According to DFT-PBE, Al2 C4 Hf3 W3 (P3m1) has a DOS within ~0.4 eV of EF of 0.370 states/eV per atom.
According to DFT-PBEsol, the (10-11) Ni2 Pt1 surface (P-3m1) (10.7 Å film) has a net magnetic moment μ of 0.54 μB per atom.
According to DFT-PBE, a film with its surfaces parallel to the (001) planes of Hg (about 8 Å thick, with Zn for the outermost Hg) has a workfunction of 4.10 eV.
According to DFT (LDA), Au1 Sn3 (P4/mmm) (remark: doubtful) has a DOS within ~0.2 eV of EF of 0.531 states/eV per atom and a mean Fermi speed of 9.472 10⁵ m/s.